Calculated properties

Crystal & Space group & Case & Functional & Remark & Result \\
\hline
Si(100)-2×1:Cl, with a single Cl on every dimer atom & - & reaction Cl* + AsH3 → AsH2* + HCl, 1.18 nm² supercell & ωB97M-V//r2SCAN+rVV10 with a CCSD(T) cluster correction & not checked against measurements & reaction energy (from the separated reactants to the separated products) 0.24 eV \\
bare GaAs (001) slab with a c(4×4)β surface reconstruction & - & reaction Zn(CH3)2(g) → ZnCH3* + CH3* (dissociative adsorption) at the two atoms of one dimer (bare As and bare As), central dimer of the block, 1.28 nm² surface cell & rev-vdW-DF2//r2SCAN+rVV10 & not checked against measurements & adsorption energy before reaction (negative if bound) -0.39 eV \\
InGaZnO4 & P2/m & Si on Ga's site next to a vacancy of Ga, Ga and Zn ordered in rows, charge -1, spin 1/2, about C1 symmetry, nucleus: Ga with 5 O at 1.85 to 2.20 Å, 1.89 Å from the atom with the most spin & DD-PBE0 on HSE06 geometries & this charge is never the stable one; the isotropic part lacks core polarization & isotropic ⁶⁹Ga hyperfine coupling a -90.4 MHz; axial ⁶⁹Ga hyperfine coupling b (A∥ = a + 2b) -0.84 MHz \\
ScAl$_{3}$ & #221 & migration of the P interstitial, PH$_{3}$ and H$_{2}$ partial pressures of 1 bar each, dilute-solution approximation, compound formation neglected & r2SCAN + harmonic transition-state theory & not checked against measurements & log10 of the permeability in atoms/(m s) (100 °C) -26.6; log10 of the permeability in atoms/(m s) (400 °C) -4.4; log10 of the permeability in atoms/(m s) (800 °C) 6.1 \\
the hcp Ru(0001) / 7 atomic planes of N-terminated rock-salt TiN(111) / fcc Rh(111) junction & - & listed from the bottom up, matched at 9:7:9 surface cells, strained by up to 1.4%, each crystal's close-packed rows turned from the last one's by 19° then 19° & r²SCAN & an idealized interface & interlayer spacing (between the TiN and the upper Rh) 1.82 Å; shortest N-Rh distance (between the TiN and the upper Rh) 1.99 Å; shortest Ti-Rh distance (between the TiN and the upper Rh) 2.82 Å \\
4H-SiC & - & Be atom occupying a Si lattice site (Be$_\text{Si}$), 4H polytype, Si(h) site, q = -2, no phonon-carrier scattering, defect concentration 1×10²⁰ cm⁻³ & r2SCAN + T-matrix and Boltzmann transport & this method missed its lab check on dopants that give free carriers; the defect's scattering is probably a little low; the change in the bonds probably reaches beyond the atoms calculated & mean phonon-defect scattering rate (2 THz) 0.056 ns⁻¹; mean phonon-defect scattering rate (3 THz) 0.27 ns⁻¹; mean phonon-defect scattering rate (4 THz) 0.80 ns⁻¹; mean phonon-defect scattering rate (6 THz) 4.1 ns⁻¹; mean phonon-defect scattering rate (8 THz) 19 ns⁻¹; mean phonon-defect scattering rate (12 THz) 77 ns⁻¹ \\
bare Rh(111) & - & C atom (bonded to H, 2 C and Ru; C-C 1.41 to 1.43 Å, C-Ru 2.28 Å; one of 3 alike) of intact adsorbed Ru(EtCp)2, coverage 1.01 per nm² & r2SCAN ΔSCF on r2SCAN+rVV10 geometries & its lab check passed, but had no case like this; partly dissociated, with a bond stretched by over 18% & core-level C 1s binding energy (from the Fermi level, calibrated to one measured line) 284.63 eV \\
a-In–Ga–Zn–O with cation ratio In:Ga:Zn = 4:2:3 & - & Zn atom (bonded to 4 O; 2.10 Å from the defect) at an O vacancy (charge +2; the missing O was bonded to 1 In, 1 Ga and 2 Zn; nearest metals Zn at 2.1 Å, In at 2.5 Å, Ga at 2.6 Å, Zn at 2.7 Å and Zn at 3.5 Å) & r²SCAN & not checked against measurements; a learned potential made the glass; includes a lasting rearrangement of the glass; without the cell's charged background, about 0.2 eV higher per unit of positive charge; with the core hole its sign may differ & initial-state Zn 1s binding-energy shift (relative to its element's mean in the defect-free film) 0.40 eV; initial-state Zn 1s binding-energy shift (relative to the same atom without the defect) -0.12 eV \\